Simulation summary

vdW-DF-cx predicts that substitutional rubidium on the potassium site (site 1 of 2) in PbTa₂K₃O₉ in P3̄m1, #164 (substituted fraction x = 1/6) (remark: doubtful: it includes the strain energy of another functional's geometry) has a substitution energy of 0.2 eV.

r2SCAN meta-GGA gives the (010) surface of Fe3CoNi6 in P21/m (4.0 Å film) a γ_surf of 2.2 J/m².

HSE06@PBE predicts that ZnHgPbS₃ in C2, #5 has a calculated energy band gap of 1.2 eV.

PET-OMat-S (machine-learned potential) gives MoDyB₄ in Pbam, #55 an atomic volume of 11 Å³ per atom.